Computed values

At the r2SCAN meta-GGA level, Mo5SiP2 (space group Immm) shows an average interband ε₂ between 800 and 2500 nm of 45.
At the r²SCAN+rVV10 level, BaSrPd (space group P3m1) shows an average interband ε₂ between 800 and 2500 nm of 24.
According to r2SCAN meta-GGA, ErVB4 (space group Pbam) has an average interband ε₂ between 800 and 2500 nm of 27.
At the r2SCAN meta-GGA level, MnNiIr2 (space group I4/mmm) shows an average interband ε₂ between 800 and 2500 nm of 75.
According to r2SCAN meta-GGA, C54-titanium disilicide has an average interband ε₂ between 800 and 2500 nm of 21.
According to r2SCAN meta-GGA, Sc2CoZn (space group P4/mmm) has an average interband ε₂ between 800 and 2500 nm of 25.
According to r2SCAN meta-GGA, ScAu2Ga (space group P6_3/mmc) has an average interband ε₂ between 800 and 2500 nm of 31.
At the r2SCAN meta-GGA level, Nb2V4C3P3 (space group C2/c) shows an average interband ε₂ between 800 and 2500 nm of 36.
At the r2SCAN meta-GGA level, Hf2FeGa (space group P4/mmm) shows an average interband ε₂ between 800 and 2500 nm of 31.
At the r²SCAN+rVV10 level, Nd3TiSb5 (space group P6_3/mcm) shows an average interband ε₂ between 800 and 2500 nm of 24.
At the r2SCAN meta-GGA level, BaAg10In2 (space group Fmmm) shows an average interband ε₂ between 800 and 2500 nm of 57.
At the r2SCAN meta-GGA level, ThRh2 (space group P63/mmc) shows an average interband ε₂ between 800 and 2500 nm of 27.
At the r2SCAN meta-GGA level, Y4PtS3 (space group Cmmm) shows an average interband ε₂ between 800 and 2500 nm of 23.
At the r2SCAN meta-GGA level, Tm3Cu4Ge4 (space group Immm) shows an average interband ε₂ between 800 and 2500 nm of 18.
At the r2SCAN meta-GGA level, BiSc6Se5 (space group C2/m) shows an average interband ε₂ between 800 and 2500 nm of 18.
At the r2SCAN meta-GGA level, Y2FeB6 (space group Pbam) shows an average interband ε₂ between 800 and 2500 nm of 16.
According to r2SCAN meta-GGA, Sc5NiIn4 (space group P4/mmm) has an average interband ε₂ between 800 and 2500 nm of 23.
At the r2SCAN meta-GGA level, YCo3Cu2 (space group P6/mmm) shows an average interband ε₂ between 800 and 2500 nm of 40.
At the r2SCAN meta-GGA level, Pd8In2Al (space group Immm) shows an average interband ε₂ between 800 and 2500 nm of 38.
According to r2SCAN meta-GGA, Mg6AuSn2 (space group Immm) has an average interband ε₂ between 800 and 2500 nm of 21.
At the r2SCAN meta-GGA level, Sc5Ru6Sn (space group Cmmm) shows an average interband ε₂ between 800 and 2500 nm of 26.
According to r2SCAN meta-GGA, Ba3Cu4As4 (space group C2/m) has an average interband ε₂ between 800 and 2500 nm of 8.5.
According to r2SCAN meta-GGA, TiMoP (space group P-62m) has an average interband ε₂ between 800 and 2500 nm of 26.
At the r2SCAN meta-GGA level, CaAgAl3 (space group Cmcm) shows an average interband ε₂ between 800 and 2500 nm of 27.
At the r2SCAN meta-GGA level, Sc6SbP2S3 (space group C2/m) shows an average interband ε₂ between 800 and 2500 nm of 13.
At the r2SCAN meta-GGA level, CaNiPdSi2 (space group I-4m2) shows an average interband ε₂ between 800 and 2500 nm of 31.
At the r2SCAN meta-GGA level, ZrAuGa (space group P-6m2) shows an average interband ε₂ between 800 and 2500 nm of 19.
At the r2SCAN meta-GGA level, Mo5Al (space group C2/m) shows an average interband ε₂ between 800 and 2500 nm of 56.
According to r2SCAN meta-GGA, YZrIn2 (space group P4/mmm) has an average interband ε₂ between 800 and 2500 nm of 21.
According to r2SCAN meta-GGA, Ta4Mn5Al (space group P4/mmm) has an average interband ε₂ between 800 and 2500 nm of 33.
According to r2SCAN meta-GGA, HfMnB4 (space group P6/mmm) has an average interband ε₂ between 800 and 2500 nm of 36.
At the r²SCAN+U level, CoRh2IrO8 (space group P2/m) shows an average interband ε₂ between 800 and 2500 nm of 17.